Simulation summary

| compound | case | theory | remark | quadrupole coupling C_Q of ⁶⁷Zn [MHz] | field-gradient asymmetry η |
|---|---|---|---|---|---|
| amorphous Ga-Zn oxide (Ga:Zn = 1:5) | Zn atom (neighbours O at 1.91, 1.95 and 2.02 Å; H at 1.78 Å; nearest metal Zn at 2.95 Å; 1.78 Å from the defect) at an O vacancy holding two H (charge 0; as two H on metals; the missing O was bonded to 4 Zn; nearest metals Zn at 1.6 Å, Zn at 2.1 Å, Zn at 2.1 Å, Zn at 2.7 Å and Zn at 3.5 Å) | LAK on r2SCAN geometries | such values missed their lab check; a learned potential made the glass; includes a lasting rearrangement of the glass | -18.4 | 0.58 |
| amorphous Ga-Zn mixed oxide with a molar Ga-to-Zn ratio of 1:1 | Zn atom (bonded to 4 O; 3.96 Å from the defect) at an O vacancy (charge 0; the missing O was bonded to 2 Ga and 1 Zn; nearest metals Ga at 1.4 Å, Zn at 1.9 Å, Ga at 2.0 Å, Ga at 3.3 Å and Ga at 3.4 Å) | r2SCAN | such values missed their lab check; a learned potential made the glass | -25.7 | 0.52 |
| amorphous Ga-Zn mixed oxide with a molar Ga-to-Zn ratio of 1:2 | Zn atom (bonded to 3 O; to 4 O without the defect; 2.07 Å from the defect) at an O vacancy (charge 0; the missing O was bonded to 1 Ga and 2 Zn; nearest metals Ga at 1.5 Å, Zn at 1.5 Å, Zn at 2.1 Å, Ga at 3.2 Å and Zn at 3.4 Å) | r2SCAN | such values missed their lab check; a learned potential made the glass | 26.1 | 0.73 |